DFT results

With r²SCAN+D3(BJ)-ATM, we obtain for CuSeO4 (C2/c) a maximum local spin moment of 0.697 Bohr magnetons. Experimentally, CuSeO4 (Pnma) has an ordered moment of 0.9 μB (for Cu, 7.2 K).

With r²SCAN, we obtain for a neutral F interstitial in RbGeSbBr6 (P312) (27-atom cell) a maximum local spin moment of 0.146 Bohr magnetons.